NiSi(010) slab with one As atom substituted at the Ni site 5.0 Å below its Ni/Si-terminated surface, axes b < a < c by rev-vdW-DF2 -> vertical position of As above the clean surface's outermost atoms -4.88 Å, As off-centering distance 0.21 Å, minimum As–Si interatomic distance 2.44 Å, minimum As–Ni interatomic distance 2.58 Å, Bader charge of the arsenic atom -0.51 e, maximum relaxation distance of any host atom 0.37 Å